Calculated properties

Within the study of a defect (r2SCAN, against HSE06's band edges, with one trapped carrier's self-interaction removed), H$_{\mathrm{i}}$ in rhombohedral Ra$_{3}$Sn$_{2}$Te$_{6}$ [No. 167] is found to have an E$_{f}$(defect) at E$_{F}$ = (E$_{V}$ + E$_{C}$)/2 for the most favorable chemical potentials of 1.38 eV.
Within the study of a defect (r2SCAN+rVV10, against HSE06's band edges), interstitial H in Be4PoSe3 [Pm] is found to have an E$_{f}$(defect) at E$_{F}$ = (E$_{V}$ + E$_{C}$)/2 for the most favorable chemical potentials of 1.39 eV.
Within the study of a defect (r2SCAN, against HSE06's band edges), N$_{\mathrm{O}}$ in monoclinic RbCuU$_{2}$V$_{2}$O$_{12}$ [No. 14] is found to have an E$_{f}$(defect) at E$_{F}$ = (E$_{V}$ + E$_{C}$)/2 for the most favorable chemical potentials of 3.56 eV.
Within the study of a defect (r2SCAN+rVV10, against HSE06's band edges), P$_{\mathrm{S}}$ in orthorhombic CuZnBeGaS$_{4}$ [No. 17] is found to have an E$_{f}$(defect) at E$_{F}$ = (E$_{V}$ + E$_{C}$)/2 for the most favorable chemical potentials of 0.48 eV and an acceptor-related emission peak energy of 1.68 eV.
Within the study of a defect (r2SCAN, against HSE06's band edges, with one trapped carrier's self-interaction removed), N$_{\mathrm{O}}$ in orthorhombic GeB$_{4}$O$_{7}$ [No. 31] is found to have an E$_{f}$(defect) at E$_{F}$ = (E$_{V}$ + E$_{C}$)/2 for the most favorable chemical potentials of 1.06 eV.
N on O's site in PbHfO3 [P21/c] was studied in the study of a defect (r2SCAN+rVV10, against HSE06's band edges), where its E$_{f}$(defect) at E$_{F}$ = (E$_{V}$ + E$_{C}$)/2 for the most favorable chemical potentials equals 2.91 eV.
Si on P's site in InAl2P3 [Cmc21] was studied in the study of a defect (r2SCAN, against HSE06's band edges), where its E$_{f}$(defect) at E$_{F}$ = (E$_{V}$ + E$_{C}$)/2 for the most favorable chemical potentials equals 1.25 eV.
V$_{\mathrm{O}}$ in trigonal Ba$_{5}$Si$_{4}$O$_{8}$Cl$_{10}$ [No. 164] was studied in the study of a defect (r2SCAN+rVV10, against HSE06's band edges), where its E$_{f}$(defect) at E$_{F}$ = (E$_{V}$ + E$_{C}$)/2 for the most favorable chemical potentials equals 1.07 eV.